Simulation summary

We ran HSE on LiSc2I6 (P-1) and found that its calculated band gap energy E<sub>g</sub> of the free-standing monolayer is 1.24 eV.

We ran r2SCAN with HSE06 band edges on a missing Cl atom (v<sub>Cl</sub>) in cubic antiperovskite Na<sub>3</sub>OCl (optimal growth conditions for forming the defect) and found that its E<sub>f</sub>(q = +1, E<sub>F</sub> = E<sub>VBM</sub>) is -2.31 eV, its E<sub>f</sub>(q = 0, E<sub>F</sub> = E<sub>VBM</sub>) is 0.52 eV and its E<sub>f</sub>(q = -1, E<sub>F</sub> = E<sub>VBM</sub>) is 3.98 eV.